First-principles data

r2SCAN+U shifted to the HSE06 gap run on CaFeO₂Br (C2/m) finished: principal refractive index at 589 nm (axis nearly normal to the ab plane) = 1.92, refractive index at 589 nm for light polarized at 42° to b = 2.03, index of refraction at 589 nm along a principal axis tilted 42° from a = 2.04
r2SCAN+rVV10 run on LaMg₂Bi₃ (Pmc2₁) finished: volume-specific absorption cross-section σ_abs/V of a small sphere in H₂O (400–700 nm) = 12 μm²/μm³, volume-specific absorption cross-section σ_abs/V of a small sphere in H₂O (700–1350 nm) = 4.2 μm²/μm³
r2SCAN run on Ni8ZnGe2 (C2/m) finished: Ni 3d contribution to N(EF) in states per eV per Ni atom = 0.76, Zn 3d contribution to N(EF) in states per eV per Zn atom = 0.014, Ge 4s contribution to N(EF) in states per eV per Ge atom = 0.070, Ge 4p contribution to N(EF) in states per eV per Ge atom = 0.23
r2SCAN shifted to the HSE06 gap run on TaO(PO4) (P4/n) finished: refractive index for 589 nm light polarised normal to the c axis = 1.87, refractive index nc at 589 nm = 1.99
r2SCAN+rVV10 run on Nb3WSe8 (Cm) finished: plasma energy ħω_p = 1.00 eV, √⟨v_F²⟩ = 1.99 ×10⁵ m/s, λ × ρ0 = 121 ×10⁻¹⁶ Ω m², lowest plasma frequency ωp = 0.63 eV, maximum plasma frequency = 1.29 eV, ρλ product along the best axis = 87.1 ×10⁻¹⁶ Ω m²
r2SCAN run on CaV₂As₂ (I4/mmm) finished: Re(ε) at 633 nm = 5.5, ε2 at 633 nm = 13
r2SCAN shifted to the HSE06 gap run on Ca₃Ce₂HfP₆ (C2/m) finished: long-wavelength limit of the optical refractive index n∞ = 3.64, high-frequency dielectric constant ε∞ = 13.3, index of refraction at 589 nm = 4.27, birefringence in the long-wavelength limit = 0.428, birefringence at a wavelength of 589 nm = 1.587, direct absorption edge (α = 1 μm⁻¹) = 1.45 eV
r2SCAN shifted to the HSE06 gap run on CaMg(SO₄)₂ (P3̄m1) finished: direct absorption edge (α = 1 μm⁻¹) = 8.23 eV, computed absorption threshold measured from the band-gap energy = 0.42 eV, direct absorption edge (α = 10 μm⁻¹) = 8.80 eV, direct absorption coefficient at 589 nm = 0.00 per μm, ideal solar cell efficiency for a 0.5 μm thick absorber with direct absorption only = 0.0 %
r2SCAN run on SrYb₄Si₅O₁₇ (P2₁/m) finished: mean atoms-in-molecules (AIM) basin volume for Sr = 18.7 Å³, mean atoms-in-molecules (AIM) basin volume for Yb = 12.6 Å³, mean atoms-in-molecules (AIM) basin volume for Si = 2.8 Å³, mean atoms-in-molecules (AIM) basin volume for O = 15.6 Å³
HSE06 run on Sr₃CaS₄ (P4/mmm) finished: computed VBM–CBM gap = 3.41 eV
r2SCAN run on SrRhZn (Pnma) finished: heat of formation = -0.36 eV/atom
r2SCAN run on Nd₂Cu₂O₂SeS (P4mm) finished: electron band mass = 0.40 m₀